{"compound": "amorphous InGaZnO4 of low density (5.24 g/cm³)", "system": "O atom (bonded to 2 Ga and 1 Zn; 2.72 Å from the defect) at interstitial H (charge +1; as a hydroxyl; nearest metals In at 2.4 Å, In at 2.6 Å, Ga at 2.9 Å, Ga at 3.0 Å and Zn at 3.2 Å)", "method": "r²SCAN", "remark": "such values missed their lab check; a learned potential made the glass", "oxygen-17 quadrupolar coupling C_Q [MHz]": 5.42, "asymmetry parameter η of the electric field gradient tensor": 0.57}